Crystal, Symmetry, Functional, ⟨ε2^inter⟩ (800–2500 nm)
Zr3TaRu4, Pmmm, DFT-r2SCAN, 32
YScIn, "I4mm, #107", DFT-r2SCAN, 30
NbMn₃Rh₄, "P4/mmm, #123", DFT-r2SCAN, 39
BaRhIrSb₂, "I4̄m2, #119", r2SCAN+rVV10, 20
Zn₃InSb₃, "R3̄, #148", r2SCAN+rVV10, 27
Y2Ir4ZnSn3, P-4m2, DFT-r2SCAN, 30
TiSnSb, "Fddd, #70", DFT-r2SCAN, 38
Zr2VPtN, P4/mmm, DFT-r2SCAN, 30
Pd4Ga3Al, R3, DFT-r2SCAN, 31
GeSbS, "C2/m, #12", r2SCAN+rVV10, 4.8
TaNiSi, "Pnma, #62", DFT-r2SCAN, 29
ZrAuGaSn, "Pmmm, #47", DFT-r2SCAN, 28
4H-NbSe₂, -, r2SCAN+rVV10, 3.6
BaMgPdSn₂, "P4/nmm, #129", DFT-r2SCAN, 27
Fe3Ni2Pd, Cmmm, DFT-r2SCAN, 14
Pd₇SnSb₂, "I4/mmm, #139", DFT-r2SCAN, 55